At the Hartree-Fock level, cubic spinel trigermanium tetranitride (+2% [001] uniaxial strain) shows a calculated direct band gap of 10.93 eV.